| Formula | System | Theory | Remark | q(EF = E_VBM), a-InGaZnO₄ [e] | Charge state of lowest formation energy at the conduction band minimum of amorphous InGaZnO₄ [e] |
|---|---|---|---|---|---|
| model 2 of an O vacancy with added 2 H near the a-SiO₂/a-InGaZnO₄ interface | z = 5.7 Å into amorphous SiO₂, with z = 0 at interface 1 | TASK | one site in one model; shallow levels aren't counted; the passivant doesn't stay bonded at the defect; includes a wider rearrangement of the stack; its depth differs with its charge | 4 | 0.00 |